According to r²SCAN+rVV10 with HSE06 band edges, the tetragonal TmOI(001)/cubic PbSe(100) interface (remark: 4f levels left out; this method missed its lab check) has a conduction band lineup (TmOI measured from PbSe) of 1.56 eV.
According to r2SCAN, NiIrZn [C2/m, No. 12] has a zz component of the Ir electric-field-gradient tensor in its principal axis system of -3.45 ×10²¹ V/m², an Ir quadrupolar asymmetry parameter ηQ of 0.84, an unsigned quadrupole coupling constant (QCC) of Ir of 68.0 MHz and a frequency of the uppermost Ir NQR line of 37.8 MHz.
According to r²SCAN with HSE06 band edges, manganese replacing lanthanum in Ba2LaAg5S6 [C2/m, No. 12] (under the most favorable growth conditions for the defect) has a midgap formation energy of 0.47 eV.
At the r2SCAN level, Rb6Au2O [P2_1/c, No. 14] shows a zz component of the Au electric-field-gradient tensor in its principal axis system of 4.80 ×10²¹ V/m², an Au quadrupolar asymmetry parameter ηQ of 0.14, an unsigned quadrupole coupling constant (QCC) of Au of 63.5 MHz, a frequency of the uppermost Au NQR line of 31.9 MHz and an O quadrupolar asymmetry parameter ηQ of 0.35.
According to r²SCAN+rVV10, YMgSb2 [P4/nmm, No. 129] has an unsigned quadrupole coupling constant (QCC) of Mg of 0.216 MHz and a frequency of the uppermost Mg NQR line of 0.065 MHz.
At the r²SCAN+rVV10 level, Fm-3m ErSb(100) on I-42d SiO2(001) shows an interface dipole barrier of -0.86 eV.
At the r2SCAN level, CaIr4As12 [Im-3, No. 204] shows a zz component of the Ir electric-field-gradient tensor in its principal axis system of -0.81 ×10²¹ V/m², an Ir quadrupolar asymmetry parameter ηQ of 0.00, an unsigned quadrupole coupling constant (QCC) of Ir of 16.0 MHz and a frequency of the uppermost Ir NQR line of 8.00 MHz.
At the r²SCAN with HSE06 band edges level, scandium on the yttrium site in Y3ScO6 [Ia-3, No. 206] (under the most favorable growth conditions for the defect) shows a formation energy (charge +1, Fermi level at VBM) of -0.59 eV and a formation energy (charge 0, Fermi level at VBM) of 0.17 eV.
According to r2SCAN, Y2PtZn3 [Pmm2] has a zz component of the Pt electric-field-gradient tensor in its principal axis system of 34.8 ×10²¹ V/m² and a Pt quadrupolar asymmetry parameter ηQ of 0.22.
According to r2SCAN, chalcopyrite BeGeN2 (remark: signs depend on the cell's orientation) has an electronic contribution to the Pockels coefficient r63 of -0.67 pm/V and an electronic contribution to the Pockels coefficient r41 of -0.66 pm/V.
According to r²SCAN with HSE06 band edges, Si on V's site in BaV8O21 [P-1] (site 2i at 0.46 0.18 0.08) (remark: further charges may be stable) has a (+2/+1) double donor level above the valence band of 1.28 eV, a (+2/+1) double donor level below the conduction band of 1.13 eV, a (0/−1) acceptor level above the valence band of 1.55 eV and a (0/−1) acceptor level below the conduction band of 0.87 eV.
At the r²SCAN+rVV10 shifted to the HSE06 gap level, Cs2CuBrCl6 [I4/mmm, No. 139] shows a real refractive index (589 nm) of 1.36.
At the HSE06 + SOC level, n-type carriers in Li2Nb4O11 [C2/c, No. 15] shows a maximum S²σ/τ at 900 K of 27 ×10¹⁰ W/(m K² s).
At the r²SCAN + SOC level, Co4PdPt5 [P4/mmm] shows a magnetocrystalline anisotropy constant of 5.11 MJ/m³, a magnetocrystalline anisotropy (MCA) of 1.1 meV per magnetic atom, a μ₀H_a of 14 T, a magnetic hardness parameter of 2.86 and a theoretical limit of the magnetic energy product (BH)_max of 157 kJ/m³.
At the r²SCAN with HSE06 band edges level, tungsten on the terbium site in Tb3WO6(BO3) [P6_3, No. 173] (under the most favorable growth conditions for the defect) shows a formation energy (charge +3, Fermi level at VBM) of -7.94 eV, a formation energy (charge +2, Fermi level at VBM) of -5.00 eV, a formation energy (charge +1, Fermi level at VBM) of -1.24 eV, a formation energy (charge 0, Fermi level at VBM) of 2.69 eV, a formation energy (charge -2, Fermi level at VBM) of 11.90 eV and a formation energy (charge -3, Fermi level at VBM) of 17.66 eV.
At the r2SCAN level, AuZr2O2 [I4/mmm, No. 139] shows a fraction of daylight transmitted by a 10-nm-thick film of 59 %.